Computed values

Ti-Al compound TiAl<sub>3</sub> (space group I4/mmm), solute Sn atoms, rich limits set by the pure elements or spontaneous vacancies, ignoring other compounds; optB86b-vdW on r2SCAN geometries (remark: the same calculation in r2SCAN missed its lab check; this route is in doubt); equilibrium activation energy of diffusion by Al vacancies, from its most stable site (Ti-rich): 2.43 eV; equilibrium activation energy of diffusion by Al vacancies, from its most stable site (Al-rich): 2.96 eV
gas-phase dissociation SiCl(OMe)2 → Si(OMe)2 + Cl; r2SCAN-D4//ωB97X-D3(BJ) (remark: not checked against measurements); bond dissociation energy at 0 K: 3.04 eV
MoOCl<sub>4</sub> + SiH<sub>2</sub>I<sub>2</sub> → MoOCl<sub>3</sub>I + SiH<sub>2</sub>ClI (gas-phase ligand exchange); r2SCAN-D4//ωB97X-D3(BJ) (remark: not checked against measurements); activation enthalpy at 298 K (from separated reactants, singlet path): 75.5 kJ/mol
amorphous SiO2 with 4.1 OH per nm², reaction O-H* + Ru(tmm)(CO)3 → O-Ru(CO)3(tmm·H)* (Ru(tmm)(CO)3 = tricarbonyl(trimethylenemethane)ruthenium), 1.45 nm² cell; HSE06-D3(BJ)//r2SCAN+rVV10 (remark: not checked against measurements; one patch of a glass that a learned potential made; the reference surface relaxed to a lower form; the slab has a lower form); reaction energy (from the separated reactants to the adsorbed products): -1.08 eV